| Crystal | Space group | Case | Method | Result |
|---|---|---|---|---|
| monoclinic Nb1 P4 Ta1 | Cm | under uniaxial strain of +1.5% in the [100] direction | PBE | lattice parameter a 9.033 angstrom; lattice constant b 3.283 angstrom; c lattice constant 7.549 angstrom; theoretical density 6.785 g/cm³; average distance from each atom to its closest neighbor 2.479 angstrom; min. Nb–1NN distance 2.581 angstrom |
| cubic Ag1 Cu1 Ni1 Sn1 | F-43m | - | PBEsol | lattice parameter a 6.188 angstrom; theoretical density 9.779 g/cm³; average distance from each atom to its closest neighbor 2.679 angstrom |
| monoclinic La3 Mn2 Sn7 | P2/m | - | PBE | lattice parameter a 4.751 angstrom; lattice constant b 4.741 angstrom; c lattice constant 14.23 angstrom; β (conventional cell) 99.40 ° |
| tetragonal Ba1 Hf2 O6 Sr1 | P4/mmm | P4/mmm-ordered, unlike-pair fraction 67% | PBE | lattice parameter a 4.181 angstrom; c lattice constant 8.357 angstrom; theoretical density 7.707 g/cm³; average distance from each atom to its closest neighbor 2.261 angstrom |
| orthorhombic O6 Pb1 Sn2 Sr1 | Amm2 | under uniaxial strain of -1.5% in the [010] direction | PBE | lattice parameter a 4.216 angstrom; lattice constant b 8.089 angstrom; c lattice constant 8.148 angstrom; theoretical density 7.508 g/cm³; average distance from each atom to its closest neighbor 2.172 angstrom; min. Sn–1NN distance 2.039 angstrom |
| SrCo3Mn4O12 | Im-3 | - | PBE+U | lattice parameter a 7.458 angstrom |
| TaW2N3 | P-3m1 | at 9 GPa | r2SCAN | lattice parameter a 3.104 angstrom; c lattice constant 7.312 angstrom; theoretical density 16.07 g/cm³; average distance from each atom to its closest neighbor 2.151 angstrom; average W-site bond length (6 nearest neighbors) 2.175 angstrom |
| Ti3NbCo8 | P-4m2 | -2% uniaxial strain along [110] | PBEsol | lattice parameter a 4.613 angstrom; c lattice constant 6.610 angstrom; theoretical density 8.360 g/cm³; average distance from each atom to its closest neighbor 2.424 angstrom; min. Ti–1NN distance 2.673 angstrom; distance from titanium to the furthest atom in its first coordination sphere 2.857 angstrom |
| rhombohedral C1 Pb1 Se1 Ti1 | R3m | under biaxial strain of +0.75% in the (0001) plane | rev-vdW-DF2 | lattice parameter a 3.827 angstrom; c lattice constant 23.50 angstrom; theoretical density 5.784 g/cm³; average distance from each atom to its closest neighbor 2.165 angstrom; min. Ti–1NN distance 1.849 angstrom; distance from titanium to the furthest atom in its first coordination sphere 1.849 angstrom |
| orthorhombic Al1 B6 N7 | Fmm2 | pressurized to 1 GPa | r2SCAN+D3(BJ) | lattice parameter a 6.317 angstrom; lattice constant b 18.24 angstrom; c lattice constant 4.441 angstrom; theoretical density 2.464 g/cm³; average distance from each atom to its closest neighbor 1.460 angstrom; min. Al–1NN distance 1.732 angstrom |
| trigonal In2 P3 Tl1 | P3m1 | under uniaxial strain of +4.5% in the [1-100] direction | PBEsol | lattice parameter a 4.315 angstrom; c lattice constant 10.16 angstrom; theoretical density 5.509 g/cm³; average distance from each atom to its closest neighbor 2.561 angstrom; min. P–1NN distance 2.545 angstrom; distance from phosphorus to the furthest atom in its first coordination sphere 2.617 angstrom |
| rhombohedral Al1 Ga3 In3 Sb7 | R3m | - | PBE | lattice parameter a 4.526 angstrom; c lattice constant 77.67 angstrom; theoretical density 5.181 g/cm³; average distance from each atom to its closest neighbor 2.731 angstrom |
| Ba3ZrTi2O9 | P4mm | - | PBEsol | lattice parameter a 4.064 angstrom; c lattice constant 12.17 angstrom; theoretical density 6.138 g/cm³; average distance from each atom to its closest neighbor 2.151 angstrom |
| rhombohedral Co3 Ni1 Si4 | R3 | - | PBEsol | lattice parameter a 6.215 angstrom; c lattice constant 7.649 angstrom; theoretical density 6.771 g/cm³; average distance from each atom to its closest neighbor 2.306 angstrom; min. Si–1NN distance 2.297 angstrom; distance from silicon to the furthest atom in its first coordination sphere 2.745 angstrom |
| orthorhombic Ge4 Ti1 V1 | F222 | under biaxial strain of -1.6% in the (001) plane | PBEsol | lattice parameter a 4.826 angstrom; lattice constant b 8.282 angstrom; c lattice constant 8.727 angstrom; theoretical density 7.414 g/cm³; average distance from each atom to its closest neighbor 2.586 angstrom; min. V–1NN distance 2.590 angstrom |
| orthorhombic Al2 As1 B2 N3 | Pmm2 | pressurized to 8 GPa | rVV10 | lattice parameter a 3.006 angstrom; lattice constant b 6.054 angstrom; c lattice constant 5.282 angstrom; theoretical density 3.326 g/cm³; average distance from each atom to its closest neighbor 1.681 angstrom; min. As–1NN distance 1.907 angstrom |